Computed values

## ScPt3 on Ga2AsP(001)
r²SCAN results
interfacial energy σ: 0.38 J m-2

## AlAs0.4375Sb0.5625/In0.375Ga0.625As on InP(001)
HSE06 + spin-orbit coupling results
CBM of the second layer relative to the first layer: -0.858 eV
VBM of the first layer relative to the second layer: -0.020 eV
calculated bandgap of the first layer: 1.480 eV
calculated bandgap of the second layer: 0.602 eV